Sr0.5Pb0.5Zr0.75Hf0.25O3–BaTiO3 heterointerface, (001) orientation, at the in-plane lattice constant of BaTiO3 by a dielectric-dependent hybrid + SOC (remark: this method failed a lab check: barrier for electrons) => conduction band lineup (BaTiO3 measured from Sr0.5Pb0.5Zr0.75Hf0.25O3) -1.241 eV
In0.5Al0.375Ga0.125As–In0.375Al0.5625Ga0.0625As0.9375P0.0625 heterointerface, (001) orientation, at the in-plane lattice constant of InP by HSE06 + SOC => conduction band lineup (In0.375Al0.5625Ga0.0625As0.9375P0.0625 measured from In0.5Al0.375Ga0.125As) 0.267 eV, valence band lineup (In0.5Al0.375Ga0.125As measured from In0.375Al0.5625Ga0.0625As0.9375P0.0625) 0.055 eV, calculated bandgap of In0.5Al0.375Ga0.125As 1.194 eV, calculated bandgap of In0.375Al0.5625Ga0.0625As0.9375P0.0625 1.516 eV